Computed values

Ag18Bi5WSe18 (P1); r2SCAN; ρ: 7.42 g/cm^3; energy relative to competing phases: 97 meV/atom; atomisation energy per atom: 2.93 eV per atom
Ho3PdGe3 (C2/m); r2SCAN; ρ: 9.28 g/cm^3; energy relative to competing phases: 3 meV/atom; density of states at the Fermi energy: 0.40 per eV per atom
RbBiTe2 (R-3m); r2SCAN+rVV10; ρ: 5.97 g/cm^3; energy relative to competing phases: -38 meV/atom; atomisation energy per atom: 2.82 eV per atom
Ba2CoO4 (#62); r2SCAN+U; ρ: 5.61 g/cm^3; energy relative to competing phases: -18 meV/atom
wurtzite-stannite Cu2ZnGeS4 (#31); r2SCAN+rVV10; ρ: 4.46 g/cm^3; energy relative to competing phases: 6 meV/atom; atomisation energy per atom: 3.85 eV per atom; vs experiment: density 4.35 g/cm³ (orthorhombic wurtz-stannite, calculated from X-ray cell)
Ti3ON (#44); r2SCAN; ρ: 5.15 g/cm^3; energy relative to competing phases: 56 meV/atom; atomisation energy per atom: 6.28 eV per atom; density of states at the Fermi energy: 0.68 per eV per atom
Cs3Cu4Mn(SO4)8 (P1); r2SCAN+U; ρ: 3.47 g/cm^3
CoGa6Sn2 (#189); r2SCAN; ρ: 7.01 g/cm^3; energy relative to competing phases: 125 meV/atom; atomisation energy per atom: 3.10 eV per atom; density of states at the Fermi energy: 0.32 per eV per atom
Zr3Pd12Hg (P4/mmm); r2SCAN; ρ: 11.32 g/cm^3; energy relative to competing phases: -4 meV/atom; atomisation energy per atom: 4.88 eV per atom; density of states at the Fermi energy: 0.20 per eV per atom
BiInO4 (#13); r2SCAN+rVV10; ρ: 8.28 g/cm^3; energy relative to competing phases: 21 meV/atom; atomisation energy per atom: 4.10 eV per atom
GaMoO2 (#13); r2SCAN+rVV10; ρ: 7.24 g/cm^3; energy relative to competing phases: 263 meV/atom; atomisation energy per atom: 5.18 eV per atom; density of states at the Fermi energy: 0.16 per eV per atom
Ca7GeRu16O48 (#8); PBEsol; ρ: 5.13 g/cm^3; energy relative to competing phases: 64 meV/atom
OsCd8Ge7P16 (#82); r2SCANh; ρ: 4.89 g/cm^3; energy relative to competing phases: 73 meV/atom
Ti3FeAs2 (#115); r2SCAN; ρ: 6.37 g/cm^3; energy relative to competing phases: 47 meV/atom; density of states at the Fermi energy: 0.72 per eV per atom
Nb2W5 (#166); r2SCAN; ρ: 15.97 g/cm^3; energy relative to competing phases: 7 meV/atom; atomisation energy per atom: 7.58 eV per atom; density of states at the Fermi energy: 0.41 per eV per atom
Ti4CoN2 (Cmcm); r2SCAN+rVV10; ρ: 5.69 g/cm^3; energy relative to competing phases: 21 meV/atom; atomisation energy per atom: 6.22 eV per atom; density of states at the Fermi energy: 0.41 per eV per atom
rock-salt YSb (Fm-3m); r2SCAN; ρ: 5.85 g/cm^3; energy relative to competing phases: -307 meV/atom; atomisation energy per atom: 4.73 eV per atom; density of states at the Fermi energy: 0.11 per eV per atom; vs experiment: density 5.97 g/cm³ (298 K), cohesive energy 911 kJ/mol (heats of formation)
MgBe2Te3 (#9); r2SCAN; ρ: 4.52 g/cm^3; energy relative to competing phases: 45 meV/atom; atomisation energy per atom: 3.31 eV per atom
PtMo7Se16 (#1); r2SCAN+rVV10; ρ: 6.98 g/cm^3; energy relative to competing phases: 115 meV/atom; atomisation energy per atom: 4.41 eV per atom
Mg2HfS4 (Cmmm), no spin; r2SCAN; ρ: 4.15 g/cm^3; atomisation energy per atom: 4.80 eV per atom
CeNiSi2 (#63); r2SCAN+rVV10; ρ: 6.28 g/cm^3; energy relative to competing phases: -43 meV/atom; atomisation energy per atom: 5.57 eV per atom; density of states at the Fermi energy: 0.86 per eV per atom; vs experiment: density 6.12 g/cm³ (CeNiSi2 type, X-ray density, X-ray diffraction)
LiEu2Hg (#123); r2SCAN+rVV10; ρ: 7.16 g/cm^3; energy relative to competing phases: 17 meV/atom; atomisation energy per atom: 2.11 eV per atom; density of states at the Fermi energy: 0.79 per eV per atom
Mg2GeO4 (#91); r2SCAN; ρ: 4.27 g/cm^3; atomisation energy per atom: 5.21 eV per atom; vs experiment: Mg2GeO4 (olivine, Pnma): density 4.04 g/cm³
Ba3VO5 (#140); r2SCAN+U; ρ: 5.74 g/cm^3; energy relative to competing phases: -7 meV/atom
Cr2B3 (#63); PBEsol; ρ: 5.93 g/cm^3; energy relative to competing phases: 31 meV/atom; density of states at the Fermi energy: 0.65 per eV per atom; vs experiment: density 5.6 g/cm³ (orthorhombic)
In2SbTe (#123); r2SCAN+rVV10; ρ: 6.98 g/cm^3; energy relative to competing phases: 67 meV/atom; atomisation energy per atom: 2.90 eV per atom; density of states at the Fermi energy: 0.30 per eV per atom
Hf2RhIn (#123); r2SCAN; ρ: 12.40 g/cm^3; energy relative to competing phases: 107 meV/atom; atomisation energy per atom: 5.69 eV per atom; density of states at the Fermi energy: 0.81 per eV per atom
Ca2GdRuO6 (#12); r2SCAN+rVV10; ρ: 5.54 g/cm^3; energy relative to competing phases: 54 meV/atom; atomisation energy per atom: 5.94 eV per atom
Tb3Al (#221); r2SCAN; ρ: 7.75 g/cm^3; energy relative to competing phases: 36 meV/atom; density of states at the Fermi energy: 0.96 per eV per atom
Sc16Zr48B (#139), spin-paired calculation; r2SCAN; ρ: 5.61 g/cm^3; atomisation energy per atom: 5.24 eV per atom; density of states at the Fermi energy: 1.493 per eV per atom
Mg3Ga3N5 (P-1); r2SCAN; ρ: 4.49 g/cm^3; energy relative to competing phases: 181 meV/atom; atomisation energy per atom: 4.01 eV per atom
Pd13Sn9 (#152); r2SCAN; ρ: 10.47 g/cm^3; energy relative to competing phases: 23 meV/atom; atomisation energy per atom: 4.25 eV per atom; density of states at the Fermi energy: 0.35 per eV per atom